Calculated properties

Task: estimate the r²SCAN+rVV10 result for the band of the antisymmetric deformation of SiH3 bonded to Si (2 modes per cell) at the reacting site before the step Si2H5* → SiH* + SiH4(g) (at two bonded surface atoms (Si-Si2H5 and Si-H)) on Si(110) with adsorbed H covering the rest of the surface (1.3 nm² cell) (remark: not checked against measurements; this method's intensities are noisy on Si and Ge, and weak ones by twofold or more).
Answer: integrated IR absorption intensity per cell, polarised along the surface normal 36 km/mol

Task: estimate the rev-vdW-DF2 result for the band of the scissor of CH2 bonded to C and Si (one mode per cell) at the reacting site after the step O-H* + Si(nPr)Cl3 → O-Si(nPr)Cl2* + HCl on amorphous SiO2 surface with 4.1 OH groups per nm² (1.5 nm² cell) (remark: not checked against measurements; one small patch, and a learned potential made the glass; the product may have lower forms).
Answer: integrated IR absorption intensity per cell, polarised along the surface normal 0.0 km/mol

Task: estimate the r²SCAN+rVV10 result for the band of the N-H stretch of hydrogen-bonded NH bonded to two Si (one mode per cell) at the reacting site after the step N-H* + SiMe3Cl → N-SiMe3* + HCl on β-Si3N4(0001) with 6.0 NH2 and 6.0 NH per nm² (1.5 nm² cell) (remark: not checked against measurements; the product may have lower forms).
Answer: integrated IR absorption intensity per cell, polarised along the surface normal 58 km/mol

Q: What does DFT (PBEsol) give for the band of the bend of OH bonded to two Al (one mode per cell) at the reacting site after the step O-MoF5* + H2O → O-MoF4(OH)* + HF (earlier: MoF6 binds at O-H and loses F as HF) on hydroxylated α-Al2O3(0001) (15.3 bridging OH/nm²) (1.4 nm² cell) (remark: not checked against measurements; the product may have lower forms; less sure, as it couples to atoms that were held; rough, from few k-points)?
A: The sum of the two in-plane components of the infrared intensity per cell is 300 km/mol.